Calculated properties

| Formula | Space group | System | Functional | Calculated smallest direct gap [eV] |
|---|---|---|---|---|
| orthorhombic ordered Cd0.5Mg0.5S | Pmn2_1 | +1.2% axial strain in the [001] direction | r2SCAN meta-GGA | 2.481 |
| cubic Au3NbTe4 | P-43m | -1% isotropic strain within the (110) plane | HSE06 hybrid DFT | 1.703 |